Task: estimate the DFT-r2SCAN result for the barium indium germanide Ba3In4Ge2 in C2/m, no. 12.
Answer: avg. Bader vol. (Ba) 30.6 Å³, avg. Bader vol. (In) 33.8 Å³ and avg. Bader vol. (Ge) 34.8 Å³

Q: What does DFT-r2SCAN give for Na3Li2SbO5 in C2/m?
A: The electric field gradient Vzz at Li is 0.121 ×10²¹ V/m², the EFG asymmetry parameter η at the Li site is 0.09, the absolute value of eQV_zz/h at the lithium nucleus is 0.117 MHz, the maximum lithium nuclear quadrupole resonance (NQR) frequency is 0.059 MHz, the electric field gradient Vzz at Sb is 23.1 ×10²¹ V/m² and the EFG asymmetry parameter η at the Sb site is 0.07.

Task: estimate the r²SCAN+rVV10 result for the lutetium cadmium selenide Lu2CdSe4 in Fd-3m, no. 227.
Answer: EFG asymmetry parameter η at the Se site 0.00

Q: What does DFT-r2SCAN give for the rhodium palladium boride RhPdB in C2/m, no. 12?
A: The CIELAB lightness is 81, the a* coordinate in CIELAB color space is 0.00, the CIELAB yellow-blue coordinate b* is 7 and the colour coordinate C* (CIELAB) is 7.